Simulation summary

HSE06 gives Co6Sn5Al [Cmmm] (remark: doubtful: it includes the strain energy of another functional's geometry) a ΔH_f of 0.09 eV per atom.
PET-OMat-S (machine-learned potential) predicts that MgIn2ZnSn2 [Ibam] has a mean atomic volume of 25.8 Å³ per atom.
PBEsol+DMFT gives MgCd2Cu2O5 [Cm] (remark: not the ground state) a largest lasting magnetic moment of any d shell in the paramagnetic regime of 0.886 μB and a maximum short-time (τ = 0) d-shell moment of 0.953 μB.
PET-OMat-S (machine-learned potential) predicts that In5GaAs3Sb3 [Pmm2] has a bulk modulus K of 43 GPa.
LDA predicts that Cu2ZnO4 [Fd-3m] has a net spin moment of 0.38 μB per atom.
r2SCAN predicts that Sr3Al2Ge2 [Immm] (biaxial ε_∥ = -2.25%, (100) plane) has a mean atomic volume of 27.3 Å³ per atom.
B3PW91 gives Li2BaSiO4 [I-42m] ((100) in-plane biaxial strain of +2%, no out-of-plane cell relaxation) a theoretical band gap E_g of 6.52 eV.
LDA gives C5H8N4O4 [Cc] a theoretical band gap E_g of 3.27 eV.